{"compound": "Mg2Zn3S2Te3", "space_group": "Cm", "system": "neutral zinc monovacancy (VZn) (site 2 of 3), supercell size: 30 atoms, reference: pure elements", "method": "PET-OMat-S (machine-learned potential)", "ΔEf [eV]": 2.28}
{"compound": "NiAgIn4", "space_group": "P4/mmm", "system": "neutral indium monovacancy (VIn), supercell size: 24 atoms, reference: pure elements", "method": "PBEsol", "remark": "doubtful", "ΔEf [eV]": 1.36}
{"compound": "barium bromide (BaBr2)", "space_group": "P31m", "system": "neutral bromine monovacancy (VBr) (11-fold site), 27-atom supercell, Br-rich conditions", "method": "vdW-DF-C09", "remark": "doubtful: it includes the strain energy of another functional's geometry", "ΔEf [eV]": 5.57}
{"compound": "Zr2PtGe2", "space_group": "P4/mbm", "system": "neutral platinum monovacancy (VPt), supercell size: 30 atoms, reference: pure elements", "method": "PET-OMAD-S (machine-learned potential)", "ΔEf [eV]": 2.25}
{"compound": "SrCa5Ag6", "space_group": "P2/m", "system": "neutral strontium on the calcium site (SrCa) (site 3 of 3), supercell size: 24 atoms, reference: pure elements", "method": "PET-MAD-S 1.6 (machine-learned potential)", "ΔEf [eV]": 0.17}
{"compound": "MnAu2Al", "space_group": "P63/mmc", "system": "neutral oxygen interstitial defect (O_i), supercell size: 32 atoms, reference: pure elements", "method": "SOGGA", "remark": "doubtful: it includes the strain energy of another functional's geometry", "ΔEf [eV]": -2.63}
{"compound": "Sc4Al3N7", "space_group": "C2/m", "system": "neutral aluminum monovacancy (VAl) (site 1 of 2), supercell size: 42 atoms, reference: pure elements", "method": "PBEsol", "remark": "doubtful", "ΔEf [eV]": 7.77}
{"compound": "Mg6CdZnO8", "space_group": "Cmmm", "system": "neutral hydrogen interstitial defect (H_i), supercell size: 32 atoms, reference: pure elements", "method": "PBEsol", "ΔEf [eV]": 2.39}
{"compound": "CaZn2AlSi", "space_group": "I-4m2", "system": "neutral calcium monovacancy (VCa), supercell size: 25 atoms, reference: pure elements", "method": "r2SCAN", "ΔEf [eV]": 2.93}
{"compound": "YAgSeTe", "space_group": "Cmm2", "system": "neutral silver monovacancy (VAg), supercell size: 32 atoms, reference: pure elements", "method": "HSE06", "remark": "doubtful: it includes the strain energy of another functional's geometry", "ΔEf [eV]": 1.12}
{"compound": "technetium tribromide (TcBr3)", "space_group": "Pmmn", "system": "neutral bromine monovacancy (VBr) (site 1 of 4), 32-atom supercell, Br-rich conditions", "method": "PET-OMat-S (machine-learned potential)", "remark": "doubtful: it includes the strain energy of another functional's geometry", "ΔEf [eV]": 2.19}
{"compound": "Pd5AuIn4", "space_group": "P4/mmm", "system": "neutral palladium monovacancy (VPd) (next to 4 Au, 4 In and 6 Pd), supercell size: 40 atoms, reference: pure elements", "method": "r2SCAN+D3(BJ)+SOC", "remark": "doubtful: it includes the strain energy of another functional's geometry", "ΔEf [eV]": 1.12}
{"compound": "Ge11Si5", "space_group": "P3m1", "system": "neutral germanium monovacancy (VGe) (site 2 of 11), 48-atom supercell, Si-rich conditions", "method": "PET-OMat-S (machine-learned potential)", "ΔEf [eV]": 2.35}
{"compound": "Mg6YAg4", "space_group": "P-6m2", "system": "neutral silver monovacancy (VAg) (9-fold site), supercell size: 33 atoms, reference: pure elements", "method": "HSE06", "remark": "doubtful: it includes the strain energy of another functional's geometry", "ΔEf [eV]": 0.41}
{"compound": "Ga6Al2As7Sb", "space_group": "Pmm2", "system": "neutral gallium monovacancy (VGa) (site 3 of 3), supercell size: 32 atoms, reference: pure elements", "method": "PBEsol", "ΔEf [eV]": 2.80}
{"compound": "SnSi3C2Ge2", "space_group": "C2", "system": "neutral tin monovacancy (VSn), supercell size: 32 atoms, reference: pure elements", "method": "optB88-vdW", "remark": "doubtful: it includes the strain energy of another functional's geometry", "ΔEf [eV]": 1.53}
{"compound": "Pd5CuAs", "space_group": "P4/mmm", "system": "neutral Cu-on-Pd antisite (12-fold site), 28-atom cell, from the pure elements", "method": "PBEsol", "ΔEf [eV]": 0.00}
{"compound": "YSc2Zn", "space_group": "P4mm", "system": "neutral zinc on the scandium site (ZnSc) (13-fold site), supercell size: 32 atoms, reference: pure elements", "method": "PBEsol", "ΔEf [eV]": -0.02}
{"compound": "Cs2MgFeC6N6", "space_group": "Fm-3m", "system": "neutral Xe interstitial, 32-atom cell, from the pure elements", "method": "HSE06", "remark": "doubtful: it includes the strain energy of another functional's geometry", "ΔEf [eV]": 3.46}
{"compound": "ScSnO2", "space_group": "R-3m", "system": "neutral tin self-interstitial (Sn_i), supercell size: 28 atoms, reference: pure elements", "method": "PET-OMAD-S (machine-learned potential)", "ΔEf [eV]": 3.46}
{"compound": "YMn2Ga2C", "space_group": "P4/mmm", "system": "neutral manganese monovacancy (VMn), supercell size: 24 atoms, reference: pure elements", "method": "r2SCAN", "ΔEf [eV]": 2.77}
{"compound": "In2Ga6Se7S", "space_group": "P3m1", "system": "neutral Ga-on-In antisite (site 1 of 2), 48-atom cell, from the pure elements", "method": "PET-OMat-S+D3(BJ) (machine-learned potential)", "ΔEf [eV]": -0.31}
{"compound": "La2PtSi2", "space_group": "C2/m", "system": "neutral H interstitial, 30-atom cell, from the pure elements", "method": "HSE06", "remark": "doubtful: it includes the strain energy of another functional's geometry", "ΔEf [eV]": -0.67}
{"compound": "Y8PSe4S3", "space_group": "R-3m", "system": "neutral sulfur monovacancy (VS), supercell size: 32 atoms, reference: pure elements", "method": "HSE06", "remark": "doubtful: it includes the strain energy of another functional's geometry", "ΔEf [eV]": 4.63}